SrAg2SnS3Se (P1), +0.75% uniaxial strain along [010] by r2SCAN -> average volume per atom 24.9 A^3/atom
Ba2SnAl (R3m) by r2SCAN (remark: doubtful) -> density of states N(E) averaged over approximately E$_{F}$ ± 0.2 eV 0.692 states/eV per atom, mean Fermi velocity ⟨v$_{F}$⟩ 3.517 10⁵ m/s
SnTi$_{3}$ (Cmcm), -1.5% (001) biaxial strain by PET-MAD-S 1.6 (machine-learned potential) -> strain energy 5.631 meV/atom, average in-plane stress (σ$_{xx}$ + σ$_{yy}$)/2 (tensile > 0) -3.448 GPa
Ga$_{7}$N$_{3}$As$_{4}$ (R3m), under 4 GPa by r2SCAN -> density of states N(E) averaged over approximately E$_{F}$ ± 0.4 eV 0.054 states/eV per atom
ReWCr10 (P-1), +1% biaxial strain in the (001) plane by r2SCAN -> average volume per atom 12.2 A^3/atom
GaAl3P4 (Pmm2), +1.5% biaxial strain in the (100) plane by SevenNet-0+D3(BJ) (machine-learned potential) -> average volume per atom 20.5 A^3/atom
Ni$_{6}$Sc$_{4}$SiGe (P-3m1), uniaxial strain ε = -1.6% along [11-20] by r2SCAN -> mean lateral strain ε$_{lat}$ 0.366 %
NaLiB2C2 (P-6m2), +3% uniaxial strain along [0001] by MS2 -> effective mass of electrons 1.11 m_0